Co3Ta (space group P6_3/mmc, #194) by r²SCAN → magnetic moment 0.46 μB per atom